Computed values

TiCu₃ (I4/mmm, #139), cell parameters taken from TiAl₃ by HSE12s (remark: without LO-TO splitting) => highest zone-center phonon 210 cm⁻¹
Mg₂CdHgS₂Se₂ (Pmm2, #25), (010) in-plane biaxial strain of +3% by HSE06 => calculated smallest direct gap 1.985 eV
RbK₂NaCl₄ (P2/m, #10) by TM => volume 29.4 Å³ per atom
In₅NP₂As₂ (R3m, #160), at p = 2 GPa by r²SCAN => lattice constant a 4.070 Å, lattice constant c 50.18 Å, density 5.535 g/cm³, mean distance to the nearest neighbour 2.444 Å, shortest distance from In to its first shell of neighbours 2.153 Å, longest distance from In to its first shell of neighbours 2.605 Å
BaSr₃Mg₂Sb₂As₂ (Cm, #8) by r²SCAN => calculated band gap 1.15 eV
YHfNO2 (I212121) by HSE06 => calculated band gap 3.65 eV
Au₂CdSiSe₄ (I4̄2m, #121) by r²SCAN => volume 25.3 Å³ per atom
SnGeSi (P3̄m1, #164), +3.6% shear deformation between [112̄0] and [11̄00] by PBEsol (remark: without LO-TO splitting) => highest zone-center phonon 413 cm⁻¹